Computed values

germanium vacancy close to the interface between SiO₂ and Si₀.₇₅Ge₀.₂₅(001) strained to the Si lattice constant, distance into Si₀.₇₅Ge₀.₂₅ from interface 2: 4.7 Å, first coordination shell of 1 Ge and 3 Si
functional: r²SCAN
remark: one site in one model; one charge is only metastable; a nearby site is lower; a lower state of another sort isn't counted; the same calculation in HSE06 missed its lab check
+1/0 trap level above the Si₀.₇₅Ge₀.₂₅ valence band edge: -0.17 eV

interstitial H near the interface of pseudomorphic Si on Si0.75Ge0.25(001), 4.1 Å into the Si₀.₇₅Ge₀.₂₅ from interface 1, 2 Si neighbours at charge +1, 1 Si at charge -1
functional: TASK
remark: one site in one model; a metastable level in HSE06; the same calculation in HSE06 missed its lab check
+1/0 trap level above the Si₀.₇₅Ge₀.₂₅ valence band edge: 0.54 eV
0/-1 trap level above the Si₀.₇₅Ge₀.₂₅ valence band edge: 0.26 eV